| Compound | Space group | System | Functional | Remark | Result |
|---|---|---|---|---|---|
| orthorhombic Ga$_3$InAs$_2$Sb$_2$ | #35 | Ge dopant on an As site, 25% Ge-doped | HSE06 hybrid DFT | - | calculated E$_{LUMO}$ − E$_{HOMO}$ 0.000 eV |
| monoclinic GaIn$_7$As$_6$Sb$_2$ | #6 | neutral missing Sb atom (next to 4 In), 32-atom supercell | DFT (PBEsol) | - | calculated E$_{LUMO}$ − E$_{HOMO}$ 0.000 eV |
| tetragonal ZnHgSTe | #115 | As dopant on a Te site (next to 4 Hg), substituted fraction x = 1/8 | DFT (PBEsol) | - | calculated E$_{LUMO}$ − E$_{HOMO}$ 0.000 eV |
| tetragonal FeBa$_2$Ge$_2$O$_7$ | #113 | neutral missing O atom (next to 1 Ge), 48-atom supercell | HSE06 hybrid DFT | - | calculated E$_{LUMO}$ − E$_{HOMO}$ 2.301 eV; M$_{tot}$ per cell 16 Bohr magnetons; maximum local spin moment 3.475 Bohr magnetons |
| orthorhombic Hg$_3$MgSe$_2$Te$_2$ | #35 | neutral Hg self-interstitial, 32-atom supercell | r2SCAN meta-GGA | - | calculated E$_{LUMO}$ − E$_{HOMO}$ 0.142 eV |
| rhombohedral cesium potassium mercury arsenide Cs$_2$K$_2$HgAs$_2$ | #166 | neutral missing Hg atom, 28-atom supercell | DD-r2SCANH | - | calculated E$_{LUMO}$ − E$_{HOMO}$ 1.141 eV |
| monoclinic AlInAsSb | #8 | neutral missing Sb atom (site 1 of 4), 32-atom supercell | HSE06 hybrid DFT | - | calculated E$_{LUMO}$ − E$_{HOMO}$ 0.000 eV |
| cubic lithium magnesium silicide Li$_2$MgSi | #216 | neutral missing Mg atom, 64-atom supercell | DFT-LDA | doubtful: the moment doesn't fit the electron count, so bands are partly filled on this k-mesh | calculated E$_{LUMO}$ − E$_{HOMO}$ 0.000 eV |
| tetragonal SnCs$_2$Br$_2$Cl$_4$ | #139 | Se dopant on a Br site, substituted fraction x = 1/8 | DD-r2SCANH | - | calculated E$_{LUMO}$ − E$_{HOMO}$ 3.487 eV; M$_{tot}$ per cell 1 Bohr magnetons; maximum local spin moment 0.558 Bohr magnetons |
| A-type lanthanum sesquioxide | - | Si dopant on an O site (6-fold site), substituted fraction x = 1/18 | HSE06 hybrid DFT | doubtful: the k-mesh, or the interpolation on it, may be too coarse | calculated E$_{LUMO}$ − E$_{HOMO}$ 0.680 eV |
| rhombohedral strontium ruthenium rhodium oxide Sr$_2$RuRhO$_6$ | #148 | neutral H at an interstitial site, 30-atom supercell | DFT (PBEsol) | doubtful: the moment doesn't fit the electron count, so bands are partly filled on this k-mesh | calculated E$_{LUMO}$ − E$_{HOMO}$ 0.000 eV |
| rhombohedral Zn$_4$MgS$_3$Te$_2$ | #160 | B dopant on a Zn site (site 4 of 4), 25% B-doped | HSE06 hybrid DFT | - | calculated E$_{LUMO}$ − E$_{HOMO}$ 0.000 eV |
| triclinic indium gallium arsenide In$_5$Ga$_2$As$_7$ | #1 | Te dopant on an As site (site 7 of 7), substituted fraction x = 1/14 | DFT (PBEsol) | - | calculated E$_{LUMO}$ − E$_{HOMO}$ 0.000 eV |
| rhombohedral SnS$_2$ (stannic sulfide) | #166 | Fe dopant on a Sn site (site 1 of 2), substituted fraction x = 1/12 | HSE06 hybrid DFT | - | calculated E$_{LUMO}$ − E$_{HOMO}$ 0.796 eV; M$_{tot}$ per cell 2 Bohr magnetons; maximum local spin moment 2.669 Bohr magnetons |
| tetragonal Zr$_3$GeO$_8$ | #121 | Ir dopant on a Ge site, substituted fraction x = 1/4 | DFT (PBEsol) | - | calculated E$_{LUMO}$ − E$_{HOMO}$ 0.626 eV |
| stannite-type HgCu$_2$GeS$_4$ | - | Pt dopant on a Cu site, 25% Pt-doped | mBEEF | - | calculated E$_{LUMO}$ − E$_{HOMO}$ 0.000 eV |
| monoclinic Al$_3$Ga$_3$As$_2$Sb$_4$ | #6 | neutral Ga on the Sb site (site 3 of 4), 24-atom supercell | optB88-vdW | - | calculated E$_{LUMO}$ − E$_{HOMO}$ 0.000 eV |
| rhombohedral GaIn$_7$P$_4$As$_4$ | #160 | neutral missing P atom (site 1 of 4), 48-atom supercell | r2SCAN meta-GGA | - | calculated E$_{LUMO}$ − E$_{HOMO}$ 0.000 eV |
| orthorhombic zirconium palladium germanide ZrPdGe | #62 | Ti dopant on a Zr site, 6.25% Ti-doped | HSE06 hybrid DFT | - | calculated E$_{LUMO}$ − E$_{HOMO}$ 0.000 eV |
| monoclinic magnesium cadmium oxide Mg$_2$CdO$_3$ | #9 | neutral missing Mg atom (site 2 of 2), 36-atom supercell | DD-r2SCANH | - | calculated E$_{LUMO}$ − E$_{HOMO}$ 1.665 eV; M$_{tot}$ per cell 2 Bohr magnetons; maximum local spin moment 0.816 Bohr magnetons |
| cubic pyrochlore calcium pyrotantalate | - | C dopant on an O site (next to 4 Ca), substituted fraction x = 1/28 | r2SCAN+rVV10 | - | calculated E$_{LUMO}$ − E$_{HOMO}$ 0.709 eV |
| tetragonal PtS (platinous sulfide) | #84 | Si dopant on a S site, 6.25% Si-doped | AM05 | - | calculated E$_{LUMO}$ − E$_{HOMO}$ 0.022 eV |
| orthorhombic C$_3$N | #65 | S dopant on a N site, 25% S-doped | HSE06+D3(BJ) | doubtful: the moment doesn't fit the electron count, so bands are partly filled on this k-mesh | calculated E$_{LUMO}$ − E$_{HOMO}$ 0.000 eV; M$_{tot}$ per cell 0.778 Bohr magnetons; maximum local spin moment 0.440 Bohr magnetons |
| rhombohedral RaB$_2$PbO$_6$ | #148 | - | optPBE-vdW | - | calculated E$_{LUMO}$ − E$_{HOMO}$ 2.007 eV |